DFT results

When LaCuAs in No. 194 is calculated with r2SCAN, the 450 nm reflectance is 36 %, the 550 nm reflectance is 45 %, the 633 nm reflectance is 47 % and the 650 nm reflectance is 48 %.
We ran r2SCAN on Ba3Th2UN6 in C2/m and found that its DOS(EF) (with SOC) is 0.22 per eV per atom.
We ran r2SCAN on SnOF2 in No. 4 and found that its K0 is 86 GPa.
We ran r²SCAN+rVV10 on AgGaSe2 in No. 31 and found that its EFG tensor eigenvalue Vzz for Ag is 3.06 ×10²¹ V/m², its (Vxx − Vyy)/Vzz at the Ag site is 0.54, its EFG tensor eigenvalue Vzz for Ga is -7.47 ×10²¹ V/m², its (Vxx − Vyy)/Vzz at the Ga site is 0.10, its unsigned quadrupole coupling constant (QCC) of Ga is 30.9 MHz and its highest Ga NQR frequency is 15.5 MHz.
When Cr4O3F9 in No. 1 is calculated with r²SCAN+U, the formation energy relative to the convex hull is 86 meV atom⁻¹ and the theoretical density is 3.92 g/cm3.
We ran r²SCAN+SOC on Sr2BeO3 in No. 64 and found that its r²SCAN bandgap including SOC is 4.50 eV.
We ran r2SCAN on CaPtCuSi2 in I-4m2 and found that its stiffness coefficient c11 is 194 GPa, its stiffness coefficient c12 is 57.4 GPa, its stiffness coefficient c13 is 91.0 GPa, its stiffness coefficient c33 is 204 GPa, its stiffness coefficient c44 is 64.0 GPa and its stiffness coefficient c66 is 33.7 GPa.
When Ca4MnO5 in No. 87 is calculated with r²SCAN+U shifted to the HSE06 gap, the n(0) is 1.87, the electronic dielectric constant is 3.50, the refractive index at 589 nm is 1.90, the double refraction at long wavelengths is 0.007, the birefringence at 589 nm is 0.008 and the Abbe number (νd) is 39.
When Y2Zr3Ge4 in No. 14 is calculated with r2SCAN, the ΔHf is -1.0 eV per atom.
When W3Al in Cmmm is calculated with r2SCAN, the DOS(EF) (with SOC) is 0.41 per eV per atom and the spin-orbit-corrected cohesive energy E_coh is 6.59 eV per atom.
When AcSF in No. 129 is calculated with r2SCAN, the number of electrons in occupied 6d states per Ac atom is 1.3, the mean energy of the filled actinium 6d states measured from the valence band edge is -3.32 eV, the number of electrons in occupied 5f states per Ac atom is 0.4, the mean energy of the filled actinium 5f states measured from the valence band edge is -2.89 eV, the number of electrons in occupied 3p states per S atom is 4.6 and the mean energy of the filled sulfur 3p states measured from the valence band edge is -1.10 eV.
When recoil-free γ-ray resonance absorption by gold-197 in SrAu2Bi in No. 225 is calculated with r²SCAN+rVV10, the Au quadrupole splitting is 0.00 mm/s.
When La5SnSb4 in No. 87 is calculated with r²SCAN+rVV10, the ΔHf is -1.3 eV per atom.
We ran r2SCAN on LaNiPdAl in P-3m1 and found that its EFG tensor eigenvalue Vzz for La is -9.12 ×10²¹ V/m², its (Vxx − Vyy)/Vzz at the La site is 0.00, its unsigned quadrupole coupling constant (QCC) of La is 45.4 MHz, its highest La NQR frequency is 9.74 MHz, its EFG tensor eigenvalue Vzz for Ni is 6.91 ×10²¹ V/m² and its (Vxx − Vyy)/Vzz at the Ni site is 0.00.
When Ca5In2 in R-3m is calculated with r2SCAN, the absorption cross section per unit volume of a small sphere in water from 400 to 700 nm is 27 μm²/μm³ and the absorption cross section per unit volume of a small sphere in water from 700 to 1350 nm is 5.5 μm²/μm³.
When Ag3Mg4Mo6O24 in No. 2 is calculated with r2SCAN, the shear modulus is 26.0 GPa, the Young modulus is 68.8 GPa, the ν is 0.32, the theoretical density is 4.29 g/cm3, the modulus of hydrostatic compression is 62.6 GPa and the A^U is 0.66.
When Sc6Pd5Ga in No. 65 is calculated with r2SCAN, the mean Bader basin volume V_Bader of Sc is 11.1 Å^3, the mean Bader basin volume V_Bader of Pd is 25.4 Å^3 and the mean Bader basin volume V_Bader of Ga is 23.3 Å^3.
We ran r2SCAN on AgIn4SnS8 in No. 160 and found that its average Ag Bader charge is 0.46 e, its average In Bader charge is 1.41 e, its average Sn Bader charge is 1.43 e and its average S Bader charge is -0.94 e.
We ran r²SCAN+U on Li2Tl2NiF6 in No. 166 and found that its magnetic moment per atom is 0.0 μB/atom.
When RbKSe5 in No. 8 is calculated with r²SCAN+SOC, the r²SCAN bandgap including SOC is 1.00 eV.
When YSc2Cu4Ge4 in Immm is calculated with r2SCAN, the nearest-neighbour bond length d(Cu–Ge) is 2.44 angstrom, the nearest-neighbour bond length d(Sc–Ge) is 2.86 angstrom and the nearest-neighbour bond length d(Y–Ge) is 2.90 angstrom.
We ran r2SCAN on Ti2MnPt2CuAl2 in No. 115 and found that its magnetic moment per atom is 0.0 μB/atom.
We ran r2SCAN on FeRh2Ir8 in No. 12 and found that its calculated band gap Eg is 0.0 eV.
When Cs4PtP2 in No. 166 is calculated with HSE06, the calculated band gap Eg is 1.0 eV.